Calculated properties

With PBEsol, we obtain for Au₃Cu₅Sn₈ [Pm] a V/N of 19.9 A^3/atom.